First-principles data

P-for-Al substitution at the CSL interface of RuAl(110) and TiN(111) (N-terminated), solute at its lowest-energy site, one per 1.64 nm², with TiN strained 1.7% and -1.2% to fit a 13:21 surface-cell match at 11.3° rotation
functional: r²SCAN
remark: an idealized interface, with no sites tried inside the TiN
minimum P-Ru distance from the solute: 2.38 angstrom
minimum P-Al distance from the solute: 2.93 angstrom
net Bader charge of the P solute: -0.29 e
Voronoi cell volume of the P solute: 12.2 Å3